MgPtAl intermetallic in F-43m / DFT (r2SCAN) / mean imaginary relative permittivity ε″ due to interband transitions in the 800–2500 nm range 25.0 / volume-normalized absorption cross-section of a small spherical particle in water, averaged over λ = 700–1350 nm 2.9 μm² per μm³ / volume-normalized absorption cross-section of a small spherical particle in water, averaged over λ = 400–700 nm 26.2 μm² per μm³
Sb5Te4 in P-3m1 / DFT (r2SCAN) / mean imaginary relative permittivity ε″ due to interband transitions in the 800–2500 nm range 53.2 / volume-normalized absorption cross-section of a small spherical particle in water, averaged over λ = 700–1350 nm 2.1 μm² per μm³ / volume-normalized absorption cross-section of a small spherical particle in water, averaged over λ = 400–700 nm 7.9 μm² per μm³
SrMg2Pd2 in I4/mmm / DFT (r2SCAN) / mean imaginary relative permittivity ε″ due to interband transitions in the 800–2500 nm range 27.5 / volume-normalized absorption cross-section of a small spherical particle in water, averaged over λ = 700–1350 nm 4.8 μm² per μm³ / volume-normalized absorption cross-section of a small spherical particle in water, averaged over λ = 400–700 nm 28.7 μm² per μm³
V3CAs in Cmcm / DFT (r2SCAN) / mean imaginary relative permittivity ε″ due to interband transitions in the 800–2500 nm range 44.4 / volume-normalized absorption cross-section of a small spherical particle in water, averaged over λ = 700–1350 nm 4.4 μm² per μm³ / volume-normalized absorption cross-section of a small spherical particle in water, averaged over λ = 400–700 nm 15.8 μm² per μm³